DFT results

With RPBE, we obtain for copper at the coincidence interface of rhodium (111) with silicon-terminated 3C-SiC(111) (one solute atom per 0.75 nm², matched at 4:3 surface cells, rotated by 30°, SiC strained by 0.7% and 0.7%) (remark: the same calculation in r2SCAN missed its lab check; an idealized interface, with no sites tried inside the SiC; the conductor would break within itself first) a Rice-Wang ΔW<sub>sep</sub> per solute, solute retained on the cleaved Rh surface (< 0 embrittling) of -0.17 eV. Calculations on P-doped Σ3 (111)[1-10] symmetric tilt grain boundary of fcc Rh (one solute atom per 0.75 nm²) with GGA-PBEsol (remark: only its sign in r2SCAN was checked against measurements) yield a change in Griffith work of interfacial separation per solute atom (Rice-Wang, negative if embrittling), solute kept at the site where cleavage finds it of -1.17 eV.